Computed values

compound, space group, case, method, result
rhombohedral Ca2RhAl, R3m, -, r2SCAN+rVV10, "color coordinate L* 77; CIELAB a* (+ red, − green) 0.00; b* -2; C* 2"
MoSnSb, Fddd, 121Sb Mössbauer spectrum, r²SCAN, Sb IS vs. InSb 0.24 mm/s; Sb Mössbauer quadrupole coupling constant e²qQ 8.00 mm/s; EFG tensor eigenvalue Vzz for Sb -18.2 ×10²¹ V/m²; asymmetry parameter of the electric field gradient at Sb 0.06
monoclinic Ba3Zr2VO9, C2/m, -, r2SCAN+U, elastic shear modulus 101 GPa; tensile modulus 251 GPa; Poisson's ratio 0.24; theoretical density 6.25 g/cm^3; bulk modulus of elasticity 161 GPa; Ranganathan–Ostoja-Starzewski anisotropy index 0.02
monoclinic CrN2Se2, C2/m, -, r2SCAN+rVV10, distance between nearest nitrogen atoms 1.09 Å; first-neighbor distance r(Cr–Se) 2.48 Å
orthorhombic Mg2HfZr4, Cmmm, -, r²SCAN, ⟨V_Bader⟩(Mg) 19.2 Å³; ⟨V_Bader⟩(Hf) 24.3 Å³; ⟨V_Bader⟩(Zr) 25.5 Å³
rhombohedral Cs2NaAl3F12, R-3m, -, r2SCAN shifted to the HSE06 gap, "threshold energy for direct absorption of 1 per micrometer 9.66 eV; calculated absorption onset energy minus bandgap 0.21 eV; threshold energy for direct absorption of 10 per micrometer 10.65 eV; direct absorption coefficient at 589 nm 0.00 per μm; ideal solar cell efficiency η (thickness L = 0.5 μm, direct absorption) 0.0 %"
triclinic NiRe2O8·4H2O, P-1, -, r2SCAN+U+rVV10, conduction-band effective mass 3.70 m0
Y5Co4Si10, P4/mbm, -, r²SCAN, first-neighbor distance r(Co–Si) 2.26 Å; first-neighbor distance r(Y–Si) 2.81 Å